Calculated properties

CoAgAl2 in No. 123 by r²SCAN → electronic DOS in a window of about ±0.2 eV centered on the Fermi energy 0.229 states/eV per atom, spin polarization near EF 22.76 %, maximum local spin moment 0.709 μB
ordered Hf0.5Zr0.5Si in No. 11 by optB86b-vdW → electronic DOS in a window of about ±0.2 eV centered on the Fermi energy 0.238 states/eV per atom